Computed values

1. Al2Ca4O11Si2 (C2), at 300 kelvin: r²SCAN lattice thermal conductivity 3.5 W/m·K, κL (isotopically pure) 3.5 W/m·K, κ_lat (grain size 100 nm) 3.0 W/m·K, lattice heat diffusivity 1.3 mm²/s, CV/V 2.73 MJ/(m³ K), anharmonic phonon linewidth as a percentage of phonon frequency (weighted by heat capacity) 2.9
2. AlNi2SbTi2 (I-42d), at 600 kelvin: r²SCAN phononic part of the thermal conductivity for heat flow along the crystallographic a axis 6.5 W/m·K, lattice contribution to the b-axis thermal conductivity 6.5 W/m·K, c-axis lattice thermal conductivity 5.8 W/m·K
3. BF3OSr (P21/c), at 600 kelvin: r²SCAN phononic part of the thermal conductivity for heat flow along the crystallographic a axis 1.1 W/m·K, lattice contribution to the b-axis thermal conductivity 0.89 W/m·K, c-axis lattice thermal conductivity 2.4 W/m·K
4. olivine iron germanium sulfide, at 300 kelvin: r²SCAN phononic part of the thermal conductivity for heat flow along the crystallographic a axis 1.7 W/m·K, lattice contribution to the b-axis thermal conductivity 2.4 W/m·K, c-axis lattice thermal conductivity 3.0 W/m·K
5. scandium digermanide (Cmcm), at 600 kelvin: r²SCAN (remark: metallic, and in good metals electrons carry most of the heat; by r2SCAN, their part is 38 W/(m K) at 300 K; the lattice part leaves out scattering by electrons, so may be too high) phononic part of the thermal conductivity for heat flow along the crystallographic a axis 3.7 W/m·K, lattice contribution to the b-axis thermal conductivity 1.9 W/m·K, c-axis lattice thermal conductivity 4.3 W/m·K
6. MgMoO6Ra2 (Fm-3m), at 600 kelvin: r²SCAN lattice thermal conductivity 2.8 W/m·K, κL (isotopically pure) 2.8 W/m·K, κ_lat (grain size 100 nm) 2.2 W/m·K, lattice heat diffusivity 1.0 mm²/s, CV/V 2.80 MJ/(m³ K), anharmonic phonon linewidth as a percentage of phonon frequency (weighted by heat capacity) 5.6
7. Ag2MnP2S6 (C2/c), at 300 kelvin: r2SCAN+rVV10 phononic part of the thermal conductivity for heat flow along the crystallographic a axis 1.5 W/m·K, lattice contribution to the b-axis thermal conductivity 1.5 W/m·K
8. Cu2BeSiTe4 (I-42m), at 600 K: r2SCAN+rVV10 lattice thermal conductivity 6.3 W/m·K, κL (isotopically pure) 6.4 W/m·K, κ_lat (grain size 100 nm) 3.5 W/m·K, lattice heat diffusivity 3.9 mm²/s, CV/V 1.64 MJ/(m³ K), anharmonic phonon linewidth as a percentage of phonon frequency (weighted by heat capacity) 2.6
9. Na2O12Te4W (C2/c), at 300 kelvin: r²SCAN lattice thermal conductivity 1.2 W/m·K, κL (isotopically pure) 1.2 W/m·K, κ_lat (grain size 100 nm) 1.1 W/m·K, lattice heat diffusivity 0.54 mm²/s, CV/V 2.27 MJ/(m³ K), anharmonic phonon linewidth as a percentage of phonon frequency (weighted by heat capacity) 4.0
10. CuIn2MnTe4 (I-42m), at 300 kelvin: r2SCAN+rVV10 (remark: metallic, and in good metals electrons carry most of the heat; the lattice part leaves out scattering by electrons, so may be too high) lattice thermal conductivity 1.6 W/m·K, κL (isotopically pure) 1.6 W/m·K, κ_lat (grain size 100 nm) 1.2 W/m·K, lattice heat diffusivity 1.3 mm²/s, CV/V 1.26 MJ/(m³ K), anharmonic phonon linewidth as a percentage of phonon frequency (weighted by heat capacity) 2.5
11. KAmSe4 (P4/nbm), at 300 K: r2SCAN+rVV10 lattice thermal conductivity 1.9 W/m·K, κL (isotopically pure) 1.9 W/m·K, κ_lat (grain size 100 nm) 1.4 W/m·K, lattice heat diffusivity 1.3 mm²/s, CV/V 1.48 MJ/(m³ K), anharmonic phonon linewidth as a percentage of phonon frequency (weighted by heat capacity) 2.1
12. GeInSe (R-3m), at 300 kelvin: r2SCAN+rVV10 phononic part of the thermal conductivity for heat flow along the crystallographic a axis 16 W/m·K, lattice contribution to the b-axis thermal conductivity 16 W/m·K, c-axis lattice thermal conductivity 1.9 W/m·K
13. SrGa4O7 (C2/c), at 600 K: r²SCAN lattice thermal conductivity 2.6 W/m·K, κL (isotopically pure) 2.6 W/m·K, κ_lat (grain size 100 nm) 2.2 W/m·K, lattice heat diffusivity 0.96 mm²/s, CV/V 2.67 MJ/(m³ K), anharmonic phonon linewidth as a percentage of phonon frequency (weighted by heat capacity) 3.9
14. CdMgS2 (P-4m2), at 300 kelvin: r²SCAN lattice thermal conductivity 9.1 W/m·K, κL (isotopically pure) 9.4 W/m·K, κ_lat (grain size 100 nm) 4.5 W/m·K, lattice heat diffusivity 5.8 mm²/s, CV/V 1.56 MJ/(m³ K), anharmonic phonon linewidth as a percentage of phonon frequency (weighted by heat capacity) 1.0
15. CsHgPrSe3 (Cmcm), at 300 kelvin: r2SCAN+rVV10 lattice thermal conductivity 0.86 W/m·K, κL (isotopically pure) 0.87 W/m·K, κ_lat (grain size 100 nm) 0.70 W/m·K, lattice heat diffusivity 0.70 mm²/s, CV/V 1.24 MJ/(m³ K), anharmonic phonon linewidth as a percentage of phonon frequency (weighted by heat capacity) 3.5
16. zinc-blende gallium antimonide, at 600 kelvin: r2SCAN+rVV10 lattice thermal conductivity 15 W/m·K, κL (isotopically pure) 16 W/m·K, κ_lat (grain size 100 nm) 6.7 W/m·K, lattice heat diffusivity 11 mm²/s, CV/V 1.44 MJ/(m³ K), anharmonic phonon linewidth as a percentage of phonon frequency (weighted by heat capacity) 1.2